DFT results

U$_{2}$Co$_{2}$Sn (space group P4/mbm), (100) slab, 7.2 Å film; r2SCAN (remark: doubtful); magnetic moment per atom: 0.72 Bohr magnetons per atom